First-principles data

compound & space group & method & result \\
\hline
Cs3Er2I9 & P63/mmc & r²SCAN+rVV10 & nearest neighbours (Er–I) 2.89 Å; nearest neighbours (Cs–I) 4.08 Å \\
AsBi2P & R3m, #160 & r²SCAN+rVV10 & permittivity at 633 nm (ε1) 23; permittivity at 633 nm (ε2) 16 \\
AgGa4IrSc2 & Amm2, #38 & r2SCAN meta-GGA & elastic constant (C11) 149 GPa; elastic constant (C12) 110 GPa; elastic constant (C13) 74.0 GPa; elastic constant (C22) 194 GPa; elastic constant (C23) 78.4 GPa; elastic constant (C33) 206 GPa \\
Ag2GeHgSe2Te2 & Fmm2, #42 & r²SCAN+rVV10 & wavelength (dip in reflectance) 530 nm; reflectance (dip in reflectance) 27 % \\
CoPd & R-3m & r2SCAN meta-GGA & volume 13.1 Å³ per atom \\
CH2N4O & P41212 & r²SCAN+rVV10 & hole mass (in the ab plane) 16 m_e; hole mass (along c) 10 m_e \\
Sr3AgGa & Cmcm & r²SCAN+rVV10 & permittivity at 633 nm (ε1) -6.3; permittivity at 633 nm (ε2) 8.5 \\
La3NPt & Pnma, #62 & r2SCAN meta-GGA & mean Bader charge (La) 1.37 e; mean Bader charge (Pt) -2.29 e; mean Bader charge (N) -1.82 e \\
Fe7Ga12 & P-1, #2 & r2SCAN meta-GGA & magnetisation 0.66 T; spin polarisation at Fermi level -41 % \\
C18H16O5 & Cc, #9 & r²SCAN+rVV10 & energy of formation -0.25 eV per atom \\
RhSbSe4 & C2/m, #12 & HSE06 hybrid DFT & theoretical least direct gap 0.94 eV; theoretical band gap with spin-orbit coupling 0.58 eV; theoretical least direct gap with spin-orbit coupling 0.89 eV \\
Ni2PdTe3 & P21/m, #11 & r²SCAN+rVV10 & colour CIELAB (L*) 78; colour CIELAB (a*) 2; colour CIELAB (b*) 11; colour CIELAB (C*) 12 \\